DFT results

Within DFT (r2SCAN), OsAsTe [No. 43] is found to have a heat of formation of -0.25 eV atom⁻¹.
Within DFT (r2SCAN), CaB$_2$O$_4$ [No. 40] is found to have a heat of formation of -2.87 eV atom⁻¹. Experiment gives CaB2O4 (orthorhombic, Pbcn) a formation enthalpy of -2031 kJ/mol.
Ba$_3$PdBr$_4$ [No. 140] was studied in r²SCAN+rVV10, where its heat of formation equals -1.95 eV atom⁻¹.
Pb$_2$HfTiO$_6$ [No. 25] was studied in hybrid DFT (HSE06), where its heat of formation equals -2.46 eV atom⁻¹.